As in place of one Mo atom 3.1 Å below the Si-terminated tetragonal MoSi2(112) surface (As relaxes off the site) was studied in r2SCAN+rVV10 on rescaled rev-vdW-DF2 geometries (remark: the same calculation in rev-vdW-DF2 missed its lab check on pure metals), where its E_form(As_Mo) with respect to AsH₃(g) − 3/2 H₂(g) and solid Mo equals 3.98 eV and its E_seg (vs. equivalent site 5.0 Å deep, negative when this site is preferred) equals -0.91 eV.
An In atom (bonded to 6 O; 2.64 Å from the defect) at interstitial H (charge -1; as a hydroxyl; nearest metals Zn at 2.3 Å, Zn at 2.5 Å, In at 2.6 Å, In at 2.6 Å and In at 2.9 Å) in a-InGaZnO (In:Ga:Zn = 3:1:2) was studied in HSE06 on r2SCAN geometries (remark: such values missed their lab check, which had only other elements; a learned potential made the glass; it may ionize in a larger cell; metals trap two of the electrons, and in HSE06 such forms are almost never as stable as charge +1), where its nuclear quadrupole interaction constant C_Q(¹¹⁵In) equals 142 MHz.